DFT results

Compound	Symmetry	Theory	Lattice constant a [Å]	Density [g/cm³]	Mean distance to the nearest neighbour [Å]
Ru2 Ta1	Fd-3m	DFT (PBE)	7.202	13.62	2.693